Calculated properties

## ordered W<sub>0.5</sub>Mo<sub>0.5</sub> (space group Cmmm), -1% biaxial strain parallel to (100)
PBEsol results
longest W–X distance (X = first-shell neighbor): 2.714 Å
strain component in the direction normal to (100): 0.742 %

## WMoN2 (space group C2/m), -0.5% uniaxial strain along [010]
PBE results
longest W–X distance (X = first-shell neighbor): 2.197 Å
avg. transverse strain ε<sub>T</sub>: 0.126 %

## TiWO5 (space group Pm), -1.2% uniaxial strain along [001]
PBEsol results
longest W–X distance (X = first-shell neighbor): 2.117 Å
avg. transverse strain ε<sub>T</sub>: 0.189 %

## W3SnSe5Te3 (space group Pm), -3% uniaxial strain along [010]
PBE+D3(BJ) results
longest W–X distance (X = first-shell neighbor): 2.770 Å
avg. transverse strain ε<sub>T</sub>: 0.621 %

## Ta3W2C5 (space group Immm), -0.5% biaxial strain in the (001) plane
PBE results
longest W–X distance (X = first-shell neighbor): 2.236 Å
strain component in the direction normal to (001): 0.354 %

## WPt<sub>6</sub>Al<sub>6</sub> (space group Cm), -1% biaxial strain parallel to (001)
PBEsol results
longest W–X distance (X = first-shell neighbor): 3.343 Å
strain component in the direction normal to (001): 0.972 %

## Ti<sub>2</sub>WGe<sub>6</sub> (space group C222)
r2SCAN results
longest W–X distance (X = first-shell neighbor): 2.833 Å

## WMoSe<sub>2</sub>Te<sub>2</sub> (space group Imm2), ε_[001] = +1%, uniaxial
PBE+D3(BJ) results
longest W–X distance (X = first-shell neighbor): 2.727 Å
avg. transverse strain ε<sub>T</sub>: -0.171 %

## W<sub>2</sub>Mo<sub>2</sub>S<sub>7</sub>Se (space group Pm), ε_[010] = -2%, uniaxial
PBE+D3(BJ) results
longest W–X distance (X = first-shell neighbor): 2.519 Å
avg. transverse strain ε<sub>T</sub>: 0.338 %

## W3MoSi8 (space group C2/m), at 8 GPa
PBEsol results
longest W–X distance (X = first-shell neighbor): 2.594 Å
volume change: -3.209 %

## W<sub>2</sub>MoVS<sub>8</sub> (space group Pmm2), +1.5% biaxial strain parallel to (010)
PBE+D3(BJ) results
longest W–X distance (X = first-shell neighbor): 2.413 Å
strain component in the direction normal to (010): -0.451 %

## TaWC (space group C2/m), -2.4% biaxial strain in the (001) plane
PBE results
longest W–X distance (X = first-shell neighbor): 2.149 Å
strain component in the direction normal to (001): 1.625 %